CoFe6 [I4/mmm, tetragonal], (101) slab, thickness t = 8.3 Å / PBEsol+DMFT / largest screened d-shell local moment in the paramagnetic phase: 2.696 μ_B / maximum short-time (τ = 0) d-shell moment: 2.864 μ_B
RuAgO3 [Pmmm], neutral O vacancy (4-fold site), 30-atom cell / PBEsol+DMFT / largest screened d-shell local moment in the paramagnetic phase: 0.312 μ_B / maximum short-time (τ = 0) d-shell moment: 1.621 μ_B
TiTe [P-6m2] / PBEsol+DMFT / largest screened d-shell local moment in the paramagnetic phase: 0.126 μ_B / maximum short-time (τ = 0) d-shell moment: 1.705 μ_B / m*/m_band: 1.267
NiCo6Si7 [C2/m, monoclinic] / PBEsol+DMFT / largest screened d-shell local moment in the paramagnetic phase: 0.264 μ_B / maximum short-time (τ = 0) d-shell moment: 1.309 μ_B